At the HSE06+D3(BJ) level, a sheet of Ga₂Se₃ (C2/m) (1 ML) shows an electron affinity of 3.61 eV.

At the r2SCAN meta-GGA level, Pb₂HgS₂I₂ (0 1 0) (C2/m) (film thickness 11.1 Å) shows an electron affinity of 3.52 eV.

At the r2SCAN+D3(BJ) level, a sheet of MgGeO₃ (P2₁/m) (2-layer) shows an electron affinity of 4.26 eV.

At the r2SCAN meta-GGA level, Sr₃P₂ (101̄0) (P3̄m1) (film thickness 13.2 Å) shows an electron affinity of 3.04 eV.

According to TM, HfZrN₂O (1 0 0) (I4mm) (film thickness 4.0 Å) has an electron affinity of 2.01 eV.

At the HSE06 hybrid DFT level, K₂W₂O₇ (0 1 0) (P2₁/c) (film thickness 13.7 Å) shows an electron affinity of 2.67 eV.

According to HSEsol, the (001) surface of ThPo2Br2 (C2/m) (13.5 Å film) has an electron affinity of 5.08 eV.

At the r2SCAN meta-GGA level, SrPtH₄ (0 0 1) (Immm) (film thickness 10.5 Å) shows an electron affinity of 3.93 eV.

According to HSE06 hybrid DFT, BiGaTeO₆ (112̄0) (P312) (film thickness 7.8 Å) has an electron affinity of 4.35 eV.

At the DFT (PBEsol) level, Ca₂NF (0 0 1) (Fd3̄m) (film thickness 4.9 Å) shows an electron affinity of 1.65 eV.

At the r2SCAN+rVV10 level, SnGe₂ (0 0 1) (Imma) (12.0 Å thick hydrogen-passivated film) shows an electron affinity of 3.99 eV.

At the HSEsol level, the (100) surface of Ca2PdH4 (I4/mmm) (7.0 Å film) shows an electron affinity of 3.22 eV.

At the HSE06 hybrid DFT level, the (100) surface of SrAu2SnS4 (I222) (12.9 Å film) shows an electron affinity of 3.80 eV.

At the r2SCAN+D3(BJ) level, a sheet of MnCoO₄ (C2/m) (2-layer) shows an electron affinity of 7.73 eV.

At the HSE12s level, Li₂SrSe₂ (112̄0) (P3̄m1) (film thickness 10.7 Å) shows an electron affinity of 1.88 eV.

According to rMS-RPBEl, the (010) surface of In4PAs3 (Cm) (10.7 Å film) has an electron affinity of 3.92 eV.

At the DFT (PBEsol) level, HgGeSe (112̄0) (P3m1) (film thickness 9.8 Å) shows an electron affinity of 3.96 eV.

According to DFT-LDA, MoZnInF₆ (112̄0) (P312) (film thickness 8.2 Å) has an electron affinity of 3.74 eV.

According to HSE06 hybrid DFT, Mg₃N₂ (101̄0) (P6₃/mmc) (film thickness 9.0 Å) has an electron affinity of 2.65 eV.

According to r2SCAN+rVV10, Pb₆S₂SeTe₃ (0 1 0) (C2/m) (film thickness 19.7 Å) has an electron affinity of 4.01 eV.

At the BEEF-vdW level, a sheet of AuCoF₆ shows an electron affinity of 7.77 eV.

According to HSE12, VSnS₄ (0 0 1) (P2₁/c) (film thickness 6.2 Å) (remark: doubtful: this k-mesh is coarse for a metal) has an electron affinity of 4.21 eV.

According to HSE06 hybrid DFT, the (110) surface of Cd2ZnSSe2 (Cmc21) (6.2 Å film) has an electron affinity of 3.51 eV.

At the optB88-vdW level, a sheet of ZrPt2S2Se4 (Cm) (4 layers) (remark: doubtful) shows an electron affinity of 5.05 eV.